First-principles data

We ran RPBE on r2SCAN geometries on amorphous MoN with one added Rh atom (relaxed from the largest voids, site-averaged) (remark: not checked against measurements; a learned potential made the glass; the glass settled further at some sites) and found that its solution energy (against bulk Rh) is 0.93 eV.
We ran rev-vdW-DF2 on the CH3CCH* fragmentation step giving CH3C* + CH* on a RhAl(110) slab with an Al/Rh mixed termination (remark: not checked against measurements) and found that its reaction energy (each species adsorbed separately) is 1.42 eV.
We ran r²SCAN on O_i in amorphous InGaZnO4 (local structure when q = 0: peroxide unit, one O bound to Ga/Zn at 1.88/1.98 Å, the other to Zn/In at 2.02/2.45 Å) (remark: a learned potential made the glass; not checked against measurements, and a related check on crystals missed; the RPA puts such levels lower in energy; one site in one model; includes a lasting rearrangement of the glass) and found that its transition level below conduction band (0/-2) is 0.98 eV.
We ran r²SCAN on an O atom (bonded to 1 Ga and 3 Zn; 2.75 Å from the defect) at an O vacancy holding one H (charge -1; as H on metal; the missing O was bonded to 1 Ga and 3 Zn; nearest metals Ga at 1.5 Å, Zn at 1.7 Å, Zn at 1.8 Å, Zn at 2.0 Å and Ga at 3.3 Å) in amorphous oxide of Ga and Zn in the atomic ratio 1:1 (remark: such values missed their lab check; a learned potential made the glass; metals trap two of the electrons, and in HSE06 such forms are almost never as stable as charge +1) and found that its quadrupole coupling C_Q of ¹⁷O is 2.16 MHz and its field-gradient asymmetry η is 0.55.